r2SCAN+rVV10 gives the etch step (*Si)SiF3 + H2O(g) → *SiH + SiF3(OH)(g) (H2O breaking the last Si-Si back bond; once the site has reacted with 2 F2) on Si(111), with one F on each top Si atom (1.15 nm² cell) (remark: not checked against measurements; an adsorbed atom starts beneath the surface) an energy of adsorption before reaction (negative = favourable) of -0.45 eV.
RPBE//r2SCAN+rVV10 predicts that the reaction O-H* + AlMe3 → O-AlMe2* + CH4 (first ligand exchange) on α-cristobalite SiO2(101) with 4.9 single silanols per nm² (1.63 nm² cell) (remark: not checked against measurements) has a ΔE_ads before reaction (negative if bound) of -0.23 eV, an E(separated products) − E(separated reactants) of -1.78 eV, a ΔE_rxn from the separated reactants to the separated products, at the most favourable site found of -1.93 eV, a reaction energy to the adsorbed product state, referenced to the separated reactants, before desorption of -1.67 eV and an energy required to desorb the gaseous product of -0.10 eV.
HSE06-D3(BJ)//r2SCAN+rVV10 predicts that the etch step (*N)3SiF + HF(g) → (*N)2SiF2 + *NH (HF breaking the Si-N back bond) on amorphous Si3N4 with 4.3 NH2 and 4.3 NH per nm² (at the Si that starts bonded to F at 1.61, N at 1.74, N at 1.74 and N at 1.75 Å, whose 1.75 Å bond breaks, 1.16 nm² cell) (remark: not checked against measurements; one patch of a glass that a learned potential made; one site of one small amorphous model; the surface is metastable, as it has a lower form) has an energy of adsorption before reaction (negative = favourable) of -0.61 eV and a ΔEr for the best of the sites examined (separated reactants to product) of -1.06 eV.
rev-vdW-DF2//r2SCAN+rVV10 gives the reaction SnH4(g) → SnH3* + H* (dissociative adsorption) at the two atoms of one dimer (bare Ge and bare Ge) on otherwise H-covered Ge(001)-2×1 (2.56 nm² cell) (remark: not checked against measurements) a ΔE_ads before reaction (negative if bound) of -0.45 eV and a reaction energy relative to the separated reactants of -1.67 eV.
HSE06-D3(BJ)//r2SCAN+rVV10 with a ωB97M-V cluster correction gives the etch step H2O2(g) → H2O (near the surface, with no covalent bond to it) + O (on the site's own Si and its neighbour Ge), with the surface's Si-Ge (the named bond) parted (the first reaction of H2O2 near the Si-Ge dimer bond of (*Ge)(*GeH)(*Si)SiH) on Si0.5Ge0.5(100)-(2×1) with one H per dimer atom (initial Si site coordination: 1 H at 1.49 Å + 1 Si at 2.36 Å + 2 Ge at 2.40/2.45 Å, A_cell = 1.22 nm²) (remark: not checked against measurements; one random arrangement of the alloy) an adsorption energy of the reactant in the initial state, negative when bound of -0.24 eV and a reaction energy from the separated reactants to the product of -4.83 eV.